Calculated properties

DFT-r2SCAN run on Sr in P6₃/mmc, No. 194 finished: ħω_p (intraband, unscreened) = 2.16 eV, lowest of the three principal unscreened plasma energies = 1.99 eV, ħω of the lowest plasmon = 4.51 eV, spectral width of the transmission window above the plasmon = 0.20 eV, plasmonic quality factor −ε_1/ε_2 at 633 nm = 1.0, solar absorptance α_s (opaque) = 37 %
DFT-r2SCAN run on U₂Co₃Si in P6₃/mmc, No. 194 finished: ħω_p (intraband, unscreened) = 2.96 eV, lowest of the three principal unscreened plasma energies = 2.29 eV, ħω of the lowest plasmon = 17.78 eV, solar absorptance α_s (opaque) = 38 %, light transmittance τ_v of a 10 nm layer = 13 %, width of the hyperbolic region = 0.00 eV
DFT-r2SCAN run on Rh2GeAs in Pmc21 finished: ħω_p (intraband, unscreened) = 3.61 eV, lowest of the three principal unscreened plasma energies = 2.71 eV, ħω of the lowest plasmon = 21.16 eV, solar absorptance α_s (opaque) = 50 %, light transmittance τ_v of a 10 nm layer = 20 %, width of the hyperbolic region = 0.05 eV
DFT-r2SCAN run on L11 NiCu in R3̄m, No. 166 finished: ħω_p (intraband, unscreened) = 5.71 eV, lowest of the three principal unscreened plasma energies = 5.39 eV, plasmonic quality factor −ε_1/ε_2 at 633 nm = 0.53, solar absorptance α_s (opaque) = 32 %, light transmittance τ_v of a 10 nm layer = 24 %, width of the hyperbolic region = 0.00 eV
DFT-r2SCAN run on MgZr₅Al₃ in P6₃/mcm, No. 193 finished: ħω_p (intraband, unscreened) = 3.10 eV, lowest of the three principal unscreened plasma energies = 2.26 eV, ħω of the lowest plasmon = 15.41 eV, solar absorptance α_s (opaque) = 46 %, light transmittance τ_v of a 10 nm layer = 20 %, width of the hyperbolic region = 0.00 eV
DFT-r2SCAN run on Sr₄InSn₃ in Pmm2, No. 25 finished: ħω_p (intraband, unscreened) = 2.12 eV, lowest of the three principal unscreened plasma energies = 0.59 eV, ħω of the lowest plasmon = 10.81 eV, solar absorptance α_s (opaque) = 58 %, light transmittance τ_v of a 10 nm layer = 26 %, width of the hyperbolic region = 0.44 eV
r2SCAN+rVV10 run on CoPtTe4 in P2/m finished: ħω_p (intraband, unscreened) = 4.01 eV, lowest of the three principal unscreened plasma energies = 3.13 eV, ħω of the lowest plasmon = 18.84 eV, solar absorptance α_s (opaque) = 44 %, light transmittance τ_v of a 10 nm layer = 20 %, width of the hyperbolic region = 0.00 eV
DFT-r2SCAN run on SrRu₂Al₉ in P6/mmm, No. 191 finished: ħω_p (intraband, unscreened) = 3.77 eV, lowest of the three principal unscreened plasma energies = 3.36 eV, ħω of the lowest plasmon = 15.43 eV, solar absorptance α_s (opaque) = 48 %, light transmittance τ_v of a 10 nm layer = 19 %, width of the hyperbolic region = 0.00 eV
DFT-r2SCAN run on Sr₃Pt₂Sn₄ in C2/m, No. 12 finished: ħω_p (intraband, unscreened) = 2.77 eV, lowest of the three principal unscreened plasma energies = 2.28 eV, ħω of the lowest plasmon = 11.51 eV, solar absorptance α_s (opaque) = 49 %, light transmittance τ_v of a 10 nm layer = 32 %, width of the hyperbolic region = 0.00 eV
DFT-r2SCAN run on PrPdCd in P6̄2m, No. 189 finished: ħω_p (intraband, unscreened) = 3.39 eV, lowest of the three principal unscreened plasma energies = 2.94 eV, ħω of the lowest plasmon = 10.47 eV, plasmonic quality factor −ε_1/ε_2 at 633 nm = 0.23, solar absorptance α_s (opaque) = 40 %, light transmittance τ_v of a 10 nm layer = 32 %
DFT-r2SCAN run on CaW₂Si₂C in P4/mmm, No. 123 finished: ħω_p (intraband, unscreened) = 3.84 eV, lowest of the three principal unscreened plasma energies = 2.71 eV, ħω of the lowest plasmon = 19.50 eV, solar absorptance α_s (opaque) = 48 %, light transmittance τ_v of a 10 nm layer = 20 %, width of the hyperbolic region = 0.00 eV
DFT-r2SCAN run on MgRhZn2 in P4/mmm finished: ħω_p (intraband, unscreened) = 6.67 eV, lowest of the three principal unscreened plasma energies = 6.08 eV, ħω of the lowest plasmon = 15.16 eV, plasmonic quality factor −ε_1/ε_2 at 633 nm = 0.77, solar absorptance α_s (opaque) = 33 %, light transmittance τ_v of a 10 nm layer = 45 %
r2SCAN+rVV10 run on MgInBi in Pnma, No. 62 finished: ħω_p (intraband, unscreened) = 3.38 eV, lowest of the three principal unscreened plasma energies = 3.02 eV, ħω of the lowest plasmon = 11.83 eV, plasmonic quality factor −ε_1/ε_2 at 633 nm = 0.17, solar absorptance α_s (opaque) = 36 %, light transmittance τ_v of a 10 nm layer = 17 %
DFT-r2SCAN run on Ca2MgIr4Ga3 in P-4m2 finished: ħω_p (intraband, unscreened) = 3.42 eV, lowest of the three principal unscreened plasma energies = 2.66 eV, ħω of the lowest plasmon = 14.31 eV, plasmonic quality factor −ε_1/ε_2 at 633 nm = 0.10, solar absorptance α_s (opaque) = 41 %, light transmittance τ_v of a 10 nm layer = 23 %
DFT-r2SCAN run on ScCo₃Si₇ in R3̄c, No. 167 finished: ħω_p (intraband, unscreened) = 1.94 eV, lowest of the three principal unscreened plasma energies = 1.45 eV, ħω of the lowest plasmon = 20.13 eV, solar absorptance α_s (opaque) = 48 %, light transmittance τ_v of a 10 nm layer = 16 %, width of the hyperbolic region = 0.00 eV
DFT-r2SCAN run on VCo₂Rh in P4/mmm, No. 123 finished: ħω_p (intraband, unscreened) = 4.37 eV, lowest of the three principal unscreened plasma energies = 4.14 eV, ħω of the lowest plasmon = 10.55 eV, solar absorptance α_s (opaque) = 34 %, light transmittance τ_v of a 10 nm layer = 8 %, width of the hyperbolic region = 0.00 eV
DFT-r2SCAN run on Hf₂ZrCo in Pnma, No. 62 finished: ħω_p (intraband, unscreened) = 2.10 eV, lowest of the three principal unscreened plasma energies = 1.88 eV, ħω of the lowest plasmon = 16.60 eV, plasmonic quality factor −ε_1/ε_2 at 633 nm = 0.05, solar absorptance α_s (opaque) = 41 %, light transmittance τ_v of a 10 nm layer = 20 %
DFT-r2SCAN run on CaAg₉Sn₂ in R3̄m, No. 166 finished: ħω_p (intraband, unscreened) = 4.59 eV, lowest of the three principal unscreened plasma energies = 4.39 eV, ħω of the lowest plasmon = 8.46 eV, plasmonic quality factor −ε_1/ε_2 at 633 nm = 1.5, solar absorptance α_s (opaque) = 25 %, light transmittance τ_v of a 10 nm layer = 33 %
DFT-r2SCAN run on La4Rh2Au in I-42d finished: ħω_p (intraband, unscreened) = 1.87 eV, lowest of the three principal unscreened plasma energies = 1.78 eV, ħω of the lowest plasmon = 11.00 eV, plasmonic quality factor −ε_1/ε_2 at 633 nm = 0.07, solar absorptance α_s (opaque) = 42 %, light transmittance τ_v of a 10 nm layer = 27 %
DFT-r2SCAN run on Ga6AlSn in P4/mmm finished: ħω_p (intraband, unscreened) = 10.35 eV, lowest of the three principal unscreened plasma energies = 9.16 eV, ħω of the lowest plasmon = 13.81 eV, plasmonic quality factor −ε_1/ε_2 at 633 nm = 2.3, solar absorptance α_s (opaque) = 10 %, light transmittance τ_v of a 10 nm layer = 8 %
DFT-r2SCAN run on SrMg₄In₁₅ in P4/mmm, No. 123 finished: ħω_p (intraband, unscreened) = 6.75 eV, lowest of the three principal unscreened plasma energies = 5.85 eV, ħω of the lowest plasmon = 11.29 eV, plasmonic quality factor −ε_1/ε_2 at 633 nm = 2.4, solar absorptance α_s (opaque) = 12 %, light transmittance τ_v of a 10 nm layer = 17 %
DFT-r2SCAN run on HoTiGe in P4/nmm finished: ħω_p (intraband, unscreened) = 2.82 eV, lowest of the three principal unscreened plasma energies = 1.67 eV, ħω of the lowest plasmon = 15.82 eV, solar absorptance α_s (opaque) = 52 %, light transmittance τ_v of a 10 nm layer = 25 %, width of the hyperbolic region = 0.00 eV
DFT-r2SCAN run on ordered VW₀.₅Mo₀.₅ in Fm3̄m, No. 225 finished: ħω_p (intraband, unscreened) = 7.75 eV, ħω of the lowest plasmon = 11.35 eV, solar absorptance α_s (opaque) = 34 %, light transmittance τ_v of a 10 nm layer = 16 %, absorptive part ε_2 of the interband dielectric function averaged from 800 to 2500 nm = 29
DFT-r2SCAN run on Y₂FeCoSi₂ in P4̄m2, No. 115 finished: ħω_p (intraband, unscreened) = 3.24 eV, lowest of the three principal unscreened plasma energies = 2.72 eV, ħω of the lowest plasmon = 16.18 eV, plasmonic quality factor −ε_1/ε_2 at 633 nm = 0.11, solar absorptance α_s (opaque) = 50 %, light transmittance τ_v of a 10 nm layer = 40 %
DFT-r2SCAN run on LaNiSb in I4₁md, No. 109 finished: ħω_p (intraband, unscreened) = 1.96 eV, lowest of the three principal unscreened plasma energies = 1.40 eV, ħω of the lowest plasmon = 13.33 eV, solar absorptance α_s (opaque) = 54 %, light transmittance τ_v of a 10 nm layer = 37 %, width of the hyperbolic region = 0.00 eV
DFT-r2SCAN run on Ti₃GeC₂ MAX phase finished: ħω_p (intraband, unscreened) = 4.21 eV, lowest of the three principal unscreened plasma energies = 3.82 eV, ħω of the lowest plasmon = 18.11 eV, solar absorptance α_s (opaque) = 46 %, light transmittance τ_v of a 10 nm layer = 24 %, width of the hyperbolic region = 0.00 eV
DFT-r2SCAN run on YNi₂Ge₃ in I4/mmm, No. 139 finished: ħω_p (intraband, unscreened) = 4.31 eV, lowest of the three principal unscreened plasma energies = 3.61 eV, ħω of the lowest plasmon = 16.58 eV, plasmonic quality factor −ε_1/ε_2 at 633 nm = 0.09, solar absorptance α_s (opaque) = 43 %, light transmittance τ_v of a 10 nm layer = 32 %
DFT-r2SCAN run on CaY₃Ag₄ in P4/mmm, No. 123 finished: ħω_p (intraband, unscreened) = 4.72 eV, lowest of the three principal unscreened plasma energies = 4.45 eV, ħω of the lowest plasmon = 11.23 eV, plasmonic quality factor −ε_1/ε_2 at 633 nm = 0.88, solar absorptance α_s (opaque) = 36 %, light transmittance τ_v of a 10 nm layer = 55 %
DFT-r2SCAN run on PdPt₃Sb₂ in C2/m, No. 12 finished: ħω_p (intraband, unscreened) = 3.66 eV, lowest of the three principal unscreened plasma energies = 2.75 eV, ħω of the lowest plasmon = 14.35 eV, plasmonic quality factor −ε_1/ε_2 at 633 nm = 0.26, solar absorptance α_s (opaque) = 39 %, light transmittance τ_v of a 10 nm layer = 25 %
DFT-r2SCAN run on LaNiAuGe₂ in P4/nmm, No. 129 finished: ħω_p (intraband, unscreened) = 4.73 eV, lowest of the three principal unscreened plasma energies = 3.60 eV, ħω of the lowest plasmon = 14.54 eV, solar absorptance α_s (opaque) = 45 %, light transmittance τ_v of a 10 nm layer = 28 %, width of the hyperbolic region = 0.00 eV
DFT-r2SCAN run on Ta₄Pt₅Zn in P4/mmm, No. 123 finished: ħω_p (intraband, unscreened) = 5.58 eV, lowest of the three principal unscreened plasma energies = 4.22 eV, ħω of the lowest plasmon = 13.93 eV, plasmonic quality factor −ε_1/ε_2 at 633 nm = 0.17, solar absorptance α_s (opaque) = 37 %, light transmittance τ_v of a 10 nm layer = 18 %
DFT-r2SCAN run on Mg₃Au₂Zn₄ in C2/m, No. 12 finished: ħω_p (intraband, unscreened) = 7.25 eV, lowest of the three principal unscreened plasma energies = 6.42 eV, ħω of the lowest plasmon = 10.94 eV, plasmonic quality factor −ε_1/ε_2 at 633 nm = 1.0, solar absorptance α_s (opaque) = 21 %, light transmittance τ_v of a 10 nm layer = 23 %